Calculated properties

## wurtzite aluminium nitride (P63mc), point defect Tc_Al, charge -2, spin 2, about Cs symmetry, nucleus: N with 4 Al at 1.87 to 1.91 Å, 3.4 Å from the atom with the most spin, mean of 2 alike
r2SCAN on HSE06 geometries results
quadrupole coupling eQVzz/h of ¹⁴N: -0.07 MHz
net spin on the atom (in its Voronoi cell): 0.034 electrons

## h-boron nitride, Be_B–Al_B complex, at the measured lattice, charge +1, spin 1, about C1 symmetry, nucleus: N with 2 B at 1.42 Å and 1 Be at 1.55 Å, 2.54 Å from the atom with the most spin
r2SCAN on HSE06 geometries results
quadrupole coupling eQVzz/h of ¹⁴N: -2.02 MHz
net spin on the atom (in its Voronoi cell): 0.163 electrons

## beta-trisilicon tetranitride, Si_N–Si_N complex, charge +1, spin 1/2, on the N site with 3 Si at a mean 1.73 Å and the N site with 3 Si at a mean 1.73 Å, about C3 symmetry, nucleus: N with 3 Si at 1.71 to 1.73 Å, 5.42 Å from the atom with the most spin, mean of 3 alike
r2SCAN on HSE06 geometries results
remark: this charge is never the stable one
quadrupole coupling eQVzz/h of ¹⁴N: -2.20 MHz
net spin on the atom (in its Voronoi cell): 0.003 electrons

## wurtzite GaN (P63mc), K on Ga's site, charge 0, spin 1, about Cs symmetry, nucleus: N with 4 Ga at 1.92 to 1.96 Å, 2.84 Å from the atom with the most spin, mean of 2 alike
r2SCAN on HSE06 geometries results
quadrupole coupling eQVzz/h of ¹⁴N: -0.19 MHz
net spin on the atom (in its Voronoi cell): 0.046 electrons